Q: What does HSE06 give for cubic pyrochlore Ca2Ta2O7?
A: The calculated smallest direct gap is 3.768 eV and the hole mass (harmonic mean over directions) is 1.658 m_e.

Task: estimate the HSE06 result for CsLiZrF6 (P312) (+3% biaxial strain in the (0001) plane).
Answer: calculated smallest direct gap 9.113 eV, hole mass (harmonic mean over directions) 2.553 m_e, energy relative to the unstrained cell 3.982 meV/atom and mean in-plane stress, positive in tension 1.314 GPa

Task: estimate the RS-DDH result for HfPoSe4 (P2/m).
Answer: calculated smallest direct gap 1.614 eV

Q: What does GLLB-SC give for Li7TaO6 (R3) (+1% biaxial strain in the (10-10) plane, other dimensions held)?
A: The calculated smallest direct gap is 7.524 eV.

Task: estimate the DD-RSH-CAM result for Ga3Se2S (P3m1).
Answer: calculated smallest direct gap 2.215 eV

Task: estimate the HSE06 result for Pb7SSe5Te (R3m) (-1.5% uniaxial strain along [0001]).
Answer: calculated smallest direct gap 0.803 eV

Q: What does HSE06+D3 give for InSH (Pm) (-1% uniaxial strain along [001])?
A: The calculated smallest direct gap is 2.688 eV, the hole mass (harmonic mean over directions) is 2.590 m_e, the energy relative to the unstrained cell is 0.439 meV/atom and the uniaxial stress, positive in tension is -0.565 GPa.

Q: What does HSE06+D3 give for cinnabar-type HgO (+1.5% biaxial strain in the (10-10) plane, other dimensions held)?
A: The calculated smallest direct gap is 2.892 eV, the energy relative to the unstrained cell is 0.947 meV/atom and the mean in-plane stress, positive in tension is 0.874 GPa.

Task: estimate the rVV10 result for C9H9ClN2O2 (P-1) (+0.8% biaxial strain in the (001) plane).
Answer: calculated smallest direct gap 2.421 eV

Q: What does PBEsol give for Sr4Hf3O10 (I4/mmm) (+1% biaxial strain in the (110) plane, other dimensions held)?
A: The calculated smallest direct gap is 3.848 eV.

Task: estimate the HSE06+D3(BJ) result for tetragonal BiOI.
Answer: calculated smallest direct gap 2.515 eV and hole mass (harmonic mean over directions) 0.617 m_e
In experiments on it, the smallest direct gap is 1.94 eV (298 K, optical absorption).

Task: estimate the GW (G0W0@r2SCAN) result for Sc3GaAl4N8 (Cm) (+2% biaxial strain in the (010) plane).
Answer: calculated smallest direct gap 4.455 eV